Simulation summary

[DFT-PBEsol] RhSn₂ [No. 140], (1 0 1) face, t_film = 10.6 Å: surface energy = 1.00 J/m2
[PET-OMAD-S (machine-learned potential)] TaAu₅ [No. 38], (0 1 0) face, t_film = 5.6 Å (remark: doubtful: the cells may differ in a second way, such as a distortion that only some of them made, so their differences needn't come from the stated change): surface energy = 1.19 J/m2